[B3LYP-D4/C-PCM] transition state 1 in the aqueous-phase In–P scission of the InP model cluster InCl2(H2O)-PH2 by HCl, 3 further explicit waters, etchant at 1 mol/L, its parts already together, a path on which the metal first binds the new group; at this point: In-Cl forms: In–P_LG distance (LG: leaving group) = 2.502 Å, abs(ν_imag) = 55 cm⁻¹, internuclear distance of the nascent In–Cl bond = 3.155 Å, forming bond–leaving group bond angle = 82 °
[B3LYP-D4/C-PCM] third intermediate in the aqueous oxidation of the In-P bond of In(OH)2(H2O)-PH2 (a cluster model of InP) by HO2⁻, 3 further explicit waters, etchant at 1 mol/L, multistep oxidation; at this point: with the bond whole and a new group other than water on the metal after the oxidant has split: In–P_LG distance (LG: leaving group) = 2.817 Å
[B3LYP-D4/C-PCM] the first transition state in the aqueous cleavage of the In-P bond of InCl2(H2O)-PH2 (a cluster model of InP) by acid hydrolysis with H3O⁺, 3 further explicit waters, etchant at 1 mol/L, hydrolysis; at this point: H transfer: In–P_LG distance (LG: leaving group) = 2.523 Å, abs(ν_imag) = 1056 cm⁻¹
[B3LYP-D4/C-PCM] third transition state in the aqueous cleavage of the In-P bond of In(OH)2(H2O)-PH2 (a cluster model of InP) by acetic acid, 3 further explicit waters, etchant at 1 mol/L, a path on which the metal first binds the new group; at this point: In-O breaks: In–P_LG distance (LG: leaving group) = 2.696 Å, abs(ν_imag) = 30 cm⁻¹
[B3LYP-D4/C-PCM] intermediate in the aqueous cleavage of the In-P bond of InCl2(H2O)-PH2 (a cluster model of InP) by water, 3 further explicit waters, in pure water, hydrolysis; at this point: with the bond whole and no new group other than water on the metal: In–P_LG distance (LG: leaving group) = 2.695 Å
[B3LYP-D4/C-PCM] second transition state in the aqueous oxidation of the In-P bond of InCl2(H2O)-PH2 (a cluster model of InP) by H2O2, 3 further explicit waters, etchant at 1 mol/L, multistep oxidation; at this point: In-O forms and H transfer: In–P_LG distance (LG: leaving group) = 2.630 Å, abs(ν_imag) = 277 cm⁻¹, internuclear distance of the nascent In–O bond = 2.926 Å, forming bond–leaving group bond angle = 86 °
[B3LYP-D4/C-PCM] second saddle point along the reaction coordinate for In–P cleavage by HF2⁻ in water (InP modeled as an In(OH)2(H2O)-PH2 cluster), 3 further explicit waters, etchant at 1 mol/L, a path on which the metal first binds the new group; at this point: H transfer: In–P_LG distance (LG: leaving group) = 2.549 Å, abs(ν_imag) = 812 cm⁻¹